Calculated properties

Ti2Zr2MoC5 [R3m], neutral V_C center (site 5 of 5), relative to the pure elements, supercell of 40 atoms
functional: BEEF-vdW
remark: doubtful: it includes the strain energy of another functional's geometry
formation enthalpy: 0.0 eV

PtPdAgGa [P4mm], neutral Ag_Pt center, relative to the pure elements, supercell of 32 atoms
functional: MS-PBEl
remark: doubtful: it includes the strain energy of another functional's geometry
formation enthalpy: 0.8 eV

Be5Zn5S8Te2 [Cm], neutral Zn-on-Be antisite (site 3 of 5), 40-atom cell, from the pure elements
functional: r²SCAN
formation enthalpy: 0.3 eV

ordered Mg0.5Cd0.5S [P3m1], neutral V_Mg center (site 2 of 3), relative to the pure elements, supercell of 48 atoms
functional: revTPSS
remark: doubtful: it includes the strain energy of another functional's geometry
formation enthalpy: 6.0 eV

tetragonal K1 Li2 Rb1 Se2 [P4mm, No. 99], neutral K-on-Rb antisite, 48-site supercell, all Δμ = 0 relative to the elemental phases
functional: PET-OMAD-S (machine-learned potential)
formation enthalpy: -0.1 eV

V2MoFe [P4/mmm], neutral V vacancy, 32-atom cell, from the pure elements
functional: GGA-PBEsol
formation enthalpy: 3.3 eV

ordered InSe0.75S0.25, neutral V_Se center (site 3 of 6) in a sheet, relative to the pure elements, supercell of 32 atoms
functional: HSE
remark: doubtful: it includes the strain energy of another functional's geometry
formation enthalpy: 2.5 eV

CaAuZnGa2 [Imm2], neutral Au_Ga center (4-fold site), relative to the pure elements, supercell of 25 atoms
functional: r2SCAN+SOC
remark: doubtful: it includes the strain energy of another functional's geometry
formation enthalpy: 0.0 eV

RuNbO4 [R-3m], neutral V_Nb center, relative to the pure elements, supercell of 24 atoms
functional: r²SCAN
formation enthalpy: 4.4 eV

Ca2CrPO7 [Cm], neutral F_i center, relative to the pure elements, supercell of 33 atoms
functional: WC
remark: doubtful: it includes the strain energy of another functional's geometry
formation enthalpy: -2.6 eV

CsKPdH4 [I-4m2], neutral H vacancy, 56-atom cell, from the pure elements
functional: HSE
formation enthalpy: 1.2 eV

Rb2CaZn2S4 [C2/m], neutral V_S center (3-fold site), relative to the pure elements, supercell of 36 atoms
functional: r2SCAN+D3(BJ)
formation enthalpy: 3.8 eV

Ba2GaAl4Si3 [P-4m2], neutral Ga-on-Al antisite (site 2 of 3), 30-atom cell, from the pure elements
functional: GGA-PBEsol
formation enthalpy: -0.2 eV

K2CdAsH [P21/m], neutral O_i center, relative to the pure elements, supercell of 30 atoms
functional: GGA-PBEsol
remark: doubtful: it relaxed to a cell whose proportions differ from the given one's by over 8%
formation enthalpy: -3.4 eV

SrAu4ZnIn [I-4m2], neutral Au-on-In antisite, 28-atom cell, from the pure elements
functional: HSE
remark: doubtful: it includes the strain energy of another functional's geometry
formation enthalpy: 0.2 eV

SrLa2InN [P4/mmm], neutral La_Sr center, relative to the pure elements, supercell of 30 atoms
functional: HSE
remark: doubtful: it includes the strain energy of another functional's geometry
formation enthalpy: -0.8 eV

ordered TiIn0.5Ga0.5 [P4/mmm], neutral O_i center, relative to the pure elements, supercell of 32 atoms
functional: GGA-PBEsol
formation enthalpy: -3.1 eV

La3Pt2Si4 [C2/m], neutral Pt vacancy, 27-atom cell, from the pure elements
functional: PET-MAD-S 1.6 (machine-learned potential)
formation enthalpy: 2.7 eV

Ta2Mn3Ge [R-3m], neutral Mn vacancy, 24-atom cell, from the pure elements
functional: PET-OMat-S (machine-learned potential)
formation enthalpy: 2.1 eV

YTiAu6 [Pmm2], neutral Au vacancy (site 2 of 4), 32-atom cell, from the pure elements
functional: r2SCAN+SOC
remark: doubtful: it includes the strain energy of another functional's geometry
formation enthalpy: 1.2 eV

Ba3Cr2S6 [R-3c], neutral V_Ba center, relative to the pure elements, supercell of 44 atoms
functional: r2SCAN+rVV10
remark: not the ground state; doubtful: it includes the strain energy of another functional's geometry
formation enthalpy: 6.6 eV

TaW2MoSe8 [P-6m2], neutral Mo-on-W antisite, 36-atom cell, from the pure elements
functional: rVV10
formation enthalpy: -0.4 eV

ordered ZrPdAgIn0.5Al0.5 [P-4m2], neutral In_Pd center, relative to the pure elements, supercell of 32 atoms
functional: SCAN+rVV10
remark: doubtful: it includes the strain energy of another functional's geometry
formation enthalpy: 1.5 eV

VRh2Pt [Ama2], neutral v_Rh center (next to 4 Pt, 4 Rh and 4 V), relative to the pure elements, supercell of 32 atoms
functional: vdW-DF3-opt2
remark: doubtful: it includes the strain energy of another functional's geometry
formation enthalpy: 2.1 eV

Sc5AlN6 [Cmmm], neutral Li interstitial, 24-atom cell, from the pure elements
functional: MS1
remark: doubtful: it includes the strain energy of another functional's geometry
formation enthalpy: 2.8 eV

Sr3Rh2Cu [R-3c], neutral V_Cu center, relative to the pure elements, supercell of 24 atoms
functional: r2SCAN+rVV10
formation enthalpy: 0.7 eV

V13Cr3 [Amm2], neutral v_V center (site 5 of 7), in the chromium-rich limit, using a cell of 32 atoms
functional: r2SCAN+rVV10
formation enthalpy: 3.2 eV

SnSi5C3Ge3 [Pmm2], neutral V_C center (site 3 of 3), relative to the pure elements, supercell of 48 atoms
functional: r2SCAN+SOC
remark: doubtful: it includes the strain energy of another functional's geometry
formation enthalpy: 1.1 eV

ScPtAl [Pnma], neutral Sc-on-Pt antisite, 24-atom cell, from the pure elements
functional: AM05
remark: doubtful: it includes the strain energy of another functional's geometry
formation enthalpy: 4.0 eV

BaPbCl4 [P4/mmm], neutral Pb vacancy, 24-atom cell, from the pure elements
functional: BLYP
formation enthalpy: 6.0 eV

ordered Sn0.25Si0.75 [P3m1], neutral Si_i center, in the silicon-rich limit, using a cell of 48 atoms
functional: HSE
remark: doubtful: it includes the strain energy of another functional's geometry
formation enthalpy: 2.7 eV

Sb2SnSe5 [P1], neutral V_Sb center (site 1 of 2), relative to the pure elements, supercell of 32 atoms
functional: r2SCAN+rVV10
formation enthalpy: 1.5 eV